{"formula": "a-InGaZnO4", "case": "O atom (bonded to 2 In and 2 Zn; 3.37 Å from the defect) at an O vacancy (charge +2; the missing O was bonded to 2 In and 1 Zn; nearest metals Zn at 2.0 Å, In at 2.1 Å, In at 2.3 Å, Zn at 2.7 Å and Zn at 3.1 Å)", "xc": "HSE06 on r2SCAN geometries", "remark": "such values missed their lab check; a learned potential made the glass", "¹⁷O quadrupolar coupling constant C_Q [MHz]": 3.43}